Q: What does LDA give for ScHfH4 (R-3m)?
A: The near-Fermi-level density of states (DOS, window half-width ≈ 0.2 eV) is 0.222 states/eV per atom.

Q: What does PBEsol give for WRuN2 (No. 25)?
A: The near-Fermi-level density of states (DOS, window half-width ≈ 0.2 eV) is 0.533 states/eV per atom and the average Fermi velocity is 3.130 10⁵ m/s.

Q: What does PBE give for hexagonal close-packed Ru (at 4 GPa)?
A: The near-Fermi-level density of states (DOS, window half-width ≈ 0.2 eV) is 0.785 states/eV per atom.

Q: What does RPBE give for TaTiSi2 (R-3m) (-1% biaxial strain in the (0001) plane)?
A: The near-Fermi-level density of states (DOS, window half-width ≈ 0.2 eV) is 0.588 states/eV per atom and the average Fermi velocity is 4.136 10⁵ m/s.

Q: What does PW91 give for NbZrTi2Si4 (No. 6)?
A: The near-Fermi-level density of states (DOS, window half-width ≈ 0.2 eV) is 0.454 states/eV per atom.

Task: estimate the vdW-DF-cx result for MoVS4 (P-6m2).
Answer: near-Fermi-level density of states (DOS, window half-width ≈ 0.2 eV) 0.315 states/eV per atom, spin polarization around the Fermi energy -36.87 % and maximum local spin moment 0.770 μ_B

Task: estimate the PBE result for hcp Al.
Answer: near-Fermi-level density of states (DOS, window half-width ≈ 0.2 eV) 0.423 states/eV per atom, average Fermi velocity 14.62 10⁵ m/s, shear modulus (VRH average) 20.49 GPa, modulus of elasticity (Hill average) 56.50 GPa, elastic stiffness constant C11 128.8 GPa and elastic stiffness constant C12 62.15 GPa
In the lab, Al (Fm-3m) shows a shear modulus of 25 GPa. In the lab, Al (fcc, Fm-3m) shows a Young's modulus of 70 GPa.

Task: estimate the r²SCAN result for Ba2ZnOsO6 (No. 225).
Answer: near-Fermi-level density of states (DOS, window half-width ≈ 0.2 eV) 0.469 states/eV per atom, spin polarization around the Fermi energy 100 % and maximum local spin moment 1.389 μ_B

Task: estimate the PBE result for CoNiGeSi (No. 11).
Answer: near-Fermi-level density of states (DOS, window half-width ≈ 0.2 eV) 0.379 states/eV per atom

Q: What does r²SCAN give for Zr3TaAl2C2 (No. 156) (-1.5% uniaxial strain along [0001])?
A: The near-Fermi-level density of states (DOS, window half-width ≈ 0.2 eV) is 0.340 states/eV per atom, the E_strained − E_unstrained is 2.380 meV/atom and the tension-positive uniaxial stress is -3.133 GPa.

Task: estimate the PBE+SOC result for SrAuSi3 (No. 107).
Answer: near-Fermi-level density of states (DOS, window half-width ≈ 0.2 eV) 0.244 states/eV per atom

Q: What does PBE give for TiIrGe2 (No. 31)?
A: The near-Fermi-level density of states (DOS, window half-width ≈ 0.2 eV) is 0.632 states/eV per atom.